Simulation summary

r2SCAN+rVV10 predicts that ScTaO3(SO4) (space group C2/c) has an E_f of -2.66 eV atom⁻¹. r2SCAN+U+rVV10 predicts that F4Mo (space group R-3) has an E_f of -2.63 eV atom⁻¹. r2SCAN predicts that Ca2CuSe3 (space group P3m1) has an E_f of -1.59 eV atom⁻¹. r2SCAN+rVV10 gives InSnSiN3 (space group Pca21) an E_f of -0.48 eV atom⁻¹.